rutile tin dioxide in P42/mnm, H_i–V_O center, charge +1, atom: O with 3 Sn at 2.05 to 2.10 Å, 2.6 Å from the defect | HSE06 ΔSCF on r2SCAN geometries (remark: such values missed their lab check; the H fills the vacancy) | core-level O 1s binding-energy shift (relative to the perfect crystal) 0.57 eV
(101) surface of α-cristobalite SiO2 with a single-silanol density of 4.9 nm⁻², O atom (in C8H13HfO; bonded to C and Hf; accepting an H bond from O) of the adsorbed product of the step O-H* + Hf(MeCp)2Me(OMe) → O-Hf(MeCp)Me(OMe)* + MeCpH, adsorbed at an areal density of 0.61/nm² | PBEsol ΔSCF on r2SCAN+rVV10 geometries (remark: not checked against measurements; the product may have lower forms) | core-level O 1s binding-energy shift (relative to O bonded to C and Hf in gaseous Hf(MeCp)2Me(OMe)) 0.74 eV